Crystal, Space group, System, Functional, Result
tetragonal Bi2OTe2, "P4/nmm, no. 129", -, G₀W₀@r²SCAN, calculated Eg (G0W0) 0.85 eV
rhombohedral SrNi3, "R-3m, no. 166", -, PBEsol, bulk modulus B0 105 GPa
orthorhombic Hf2TiO6, "Pbcn, no. 60", (010) face, r2SCAN, γ_surf 1.31 J m⁻²
monoclinic MgV8O20, "Pm, no. 6", -, r²SCAN+rVV10, density ρ 3.53 g/cm³; decomposition energy ΔEd (compound minus competing phases) 45 meV/atom; cohesive energy 5.95 eV atom⁻¹; DOS(EF) 0.24 per eV per atom
Heusler Ru2TiGa, "Fm-3m, no. 225", -, r2SCAN, mean atomic volume 13.9 Å³/atom
monoclinic Al2Si2O7, "C2/c, no. 15", -, r2SCAN, r2SCAN high-frequency relative permittivity 2.72
orthorhombic Ga2VO4, "Imma, no. 74", (211) face, r²SCAN+U+rVV10, γ_surf 1.39 J m⁻²
Y3Co2Si7, Cmmm, -, r2SCAN, mean atomic volume 16.5 Å³/atom